Computed values

r2SCAN+rVV10 predicts that Ba₈AuAs₅ (space group I-4, tetragonal) has a C11 of 68.3 GPa, a C12 of 14.5 GPa, a C13 of 15.2 GPa, a C33 of 68.5 GPa, a C44 of 16.2 GPa and a C66 of 14.6 GPa.